{"compound": "Y2MgGe2", "space_group": "P4/mbm", "system": "hole carriers", "method": "r2SCAN+SOC", "remark": "The undoped crystal's own electrons and holes change the coefficient by 10 μV/K or more up to 10²¹ per cm³ at 300 K, up to 10²¹ at 600 K and up to 10²¹ at 900 K, and the second set's often at heavier doping and lower temperature too. Those values hang on the overlap, and on giving electrons and holes the same relaxation time. r2SCAN can close a real gap. HSE06 gives these bands no gap", "thermopower at 900 K for a doping level of 1e+18 cm⁻³ [μV/K]": 7, "thermopower at 900 K for a doping level of 1e+19 cm⁻³ [μV/K]": 7, "thermopower at 900 K for a doping level of 1e+20 cm⁻³ [μV/K]": 7, "thermopower at 900 K for a doping level of 1e+21 cm⁻³ [μV/K]": 7}
{"compound": "LuBiO2", "space_group": "R-3m", "method": "r2SCAN meta-GGA", "phonon band centre [cm-1]": 239, "Debye temperature θ_D from the average phonon frequency [K]": 459, "largest phonon band gap [cm-1]": 46, "ZPE [meV/atom]": 44.5, "isochoric specific heat capacity (298 K) [J/g·K]": 0.208}
{"compound": "Cs2AgBiCl6 double perovskite", "space_group": "Fm-3m", "method": "r2SCAN+SOC", "carrier concentration n = p in the undoped material at 900 K [cm⁻³]": 3.9e+15}
{"compound": "Cu2InBSe4", "space_group": "I-4", "method": "r2SCAN meta-GGA", "remark": "signs depend on the cell's orientation", "electronic contribution to the Pockels coefficient r51 [pm/V]": 3.80, "electronic contribution to the Pockels coefficient r13 [pm/V]": 3.85, "electronic contribution to the Pockels coefficient r41 [pm/V]": 0.73, "electronic contribution to the Pockels coefficient r63 [pm/V]": 0.74}
{"compound": "Nb2PdS5", "space_group": "C2/m", "method": "r2SCAN meta-GGA", "shortest Pd–S bond length [Å]": 2.34, "shortest Nb–S bond length [Å]": 2.46}
{"compound": "alpha-VTeO4", "system": "at T = 300 K", "method": "r2SCAN+U+rVV10", "intragrain lattice thermal conductivity along a for a grain size of 100 nm [W/(m K)]": 2.7, "phonon thermal conductivity in the b direction inside one 100 nm grain [W/(m K)]": 2.7, "lattice thermal conductivity κ_L of an individual 100 nm crystallite along the c axis [W/(m K)]": 6.1}
{"compound": "FeCl3", "space_group": "P312", "method": "r2SCAN+U+rVV10", "remark": "without LO-TO splitting", "highest-frequency Γ mode without LO–TO splitting [cm-1]": 346}
{"compound": "Ba2GeSe4", "space_group": "Ama2", "method": "r2SCAN+rVV10", "isochoric specific heat capacity (298 K) [J/g·K]": 0.253}